When Sr₂LaTe₃ (I4/mmm, No. 139) is calculated with DFT-r2SCAN, the ρ is 5.34 g/cm^3, the formation energy ΔEcp relative to the most competing phases is 32 meV/atom, the cohesive energy Ec is 4.33 eV per atom and the density of states at the Fermi level is 0.34 per eV per atom.
We ran r2SCAN+rVV10, averaged at 300 K on Ag₄I₃Cl (Pm-3m, No. 221) and found that its ⟨mh*⟩ is 0.45 mₑ.
We ran DFT-r2SCAN on NaMgMnGe₂ (P4/nmm, No. 129) and found that its formation energy per atom is -0.1 eV per atom.
When Ca₂PbSnSe₄ (Cmmm, No. 65) is calculated with derived from perturbation theory for the dielectric response (r2SCAN), the largest principal refractive index is 3.86 and the average Born effective charge of Pb is 5.28 e.
When Na₃CaNiGe (P4/nmm, No. 129) is calculated with r2SCAN, for the best-conducting or the mean polarisation, the lowest plasmon energy for the electric field along the most conductive direction or averaged over directions is 4.83 eV.
When Si₁₂O₂₃ (P1, No. 1) is calculated with DFT-r2SCAN, the minimum interband spacing to the next-higher band over near-edge electron states is 0.60 eV, the minimum splitting between the top two valence bands near the VBM is 1.19 eV, the energy separation between the CBM and the opposite-spin conduction band edge is 0.00 eV, the energy separation between the VBM and the opposite-spin valence band edge is 0.00 eV, the average effective mass of the heavier carrier is 0.88 mₑ and the ratio of the larger to the smaller of the average electron and hole effective masses is 1.16.
We ran DFT-r2SCAN on AgNbMoO6 (P-1) and found that its ρ is 5.28 g/cm^3, its formation energy ΔEcp relative to the most competing phases is 30 meV/atom and its cohesive energy Ec is 5.63 eV per atom.
When CsNbWO6 (Ima2) (no spin) is calculated with DFT-r2SCAN, the ρ is 5.94 g/cm^3 and the cohesive energy Ec is 6.20 eV per atom.
When BaHSI (P6₃mc, No. 186) is calculated with r2SCAN+rVV10 (remark: without LO-TO splitting), the maximum zone-center phonon frequency (no LO-TO splitting) is 2685 cm-1.
We ran DFT-r2SCAN on Li₄P (R-3m, No. 166) and found that its mean atomic volume is 14 Å³ per atom.
When Na₂SnI₄ (P-1, No. 2) is calculated with DFT-r2SCAN, the calculated minimum direct energy gap is 2.10 eV.
We ran DFT-r2SCAN on ThGa (Cmcm) and found that its ρ is 9.70 g/cm^3 and its cohesive energy Ec is 4.99 eV per atom.
We ran DFT-r2SCAN on Cs₂PbB₂O₅ (C2, No. 5) and found that its electronic dielectric constant is 2.92, its lowest zone-centre optical mode frequency is 51 cm-1 and its maximum phonon frequency ω_max at Γ (with NAC) is 1381 cm-1.
When TiSnO₃ (P-31m, No. 162) (start: r²SCAN) is calculated with G0W0@r2SCAN, the smallest vertical quasi-particle gap at the G₀W₀ level with an r²SCAN reference is 4.38 eV and the Eg,dir − Eg (G0W0 on r2SCAN) is 0.34 eV.
We ran DFT-r2SCAN on KGaS₂ (R-3m, No. 166) and found that its ρ is 3.38 g/cm^3, its formation energy ΔEcp relative to the most competing phases is 249 meV/atom and its cohesive energy Ec is 3.40 eV per atom.
When defect chalcopyrite CdAl₂Te₄ is calculated with DFT-r2SCAN, the magnetic moment is 0.0 μB/atom.
We ran rev-vdW-DF2 on AlNCl₄ (C2/m, No. 12) and found that its calculated Eg is 2.6 eV.
When CaLa₃P₂Se₂ (R-3m, No. 166) is calculated with DFT-PBEsol, the ω_log is 18.7 meV and the λ⟨ω²⟩ is 64 meV².
We ran PBEsol, with HSE06's band energies on CsScO₂ (P6₃/mmc, No. 194) (carriers: electrons) and found that its electron mobility μe along the most favorable axis, from full electron–phonon matrix elements is 88 cm2/V·s, its in-plane (basal) mobility of electrons in a uniaxial crystal is 88 cm2/V·s, its μe ∥ c in a uniaxial crystal is 39 cm2/V·s, its electron weighted mobility μw (mobility × DOS mass^(3/2)) is 90 cm2/V·s, its electron momentum scattering time is 18 fs and its magnitude of the thermoelectric power α for electron doping of 10¹⁸ cm⁻³ within that model is 450 uV/K.
As measured, TeO2 (P41212) has a density of 5.9 g/cm³ and a cohesive energy of 3.57 eV per atom (heats of formation). When TeO₂ (P-42₁m, No. 113) is calculated with r2SCAN+rVV10, the ρ is 5.23 g/cm^3, the formation energy ΔEcp relative to the most competing phases is 27 meV/atom and the cohesive energy Ec is 3.83 eV per atom.
We ran r2SCAN+rVV10 on Li₂PtF (P6₃/mmc, No. 194) and found that its magnetic moment is 0.0 μB/atom.
When Li₅Si₃B₅O₁₆ (P-4, No. 81) is calculated with DFT-HSE06, the calculated minimum direct energy gap is 8.16 eV.
We ran an independent-particle absorption spectrum (r2SCAN+rVV10, shifted to HSE06's gap) on LiSrP (Pnma, No. 62) (gap: HSE06, wavelength: 589, thickness: 500) and found that its calculated offset of the absorption edge above Eg is 0.48 eV, its polarization anisotropy of the absorption onset is 0.34 eV, its linear absorption coefficient at a wavelength of 589 nm is 0.22 per μm, its theoretical maximum solar cell efficiency for a film 500 nm thick is 14.1 %, its real part of the complex refractive index at 589 nm is 3.03 and its Δn(589 nm) is 0.067.
When Nb₅N₇ (C2/m, No. 12) is calculated with r2SCAN, from the optical spectrum, the plasma frequency of the Drude term is 4.45 eV.